First-principles data

We ran rev-vdW-DF2 on the band of the Si-I stretch of I bonded to Si (mixed with the skeletal bend at SiH2 bonded to I and O; one mode per cell) at the reacting site before the step O-SiH2I* + H2O → O-SiH2(OH)* + HI (earlier: SiH2I2 binds at O-H and loses I as HI) on (101) surface of α-cristobalite SiO2 with 4.9 Q³ silanols/nm² (in-plane cell area of 1.6 nm²) (remark: not checked against measurements; less sure, as it couples to atoms that were held) and found that its infrared intensity (per cell, field normal to the surface) is 5.3 km/mol. When the band of the symmetric C-H stretch of CH3 bonded to Si (3 modes per cell) at the reacting site after the step Si-H* + SiMe3(NMe2) → Si-SiMe3* + HNMe2 on Si(111) with each topmost Si atom capped by a single H (in-plane cell area of 1.2 nm²) is calculated with PBEsol (remark: not checked against measurements; the product may have lower forms), the infrared intensity (per cell, field normal to the surface) is 7.4 km/mol.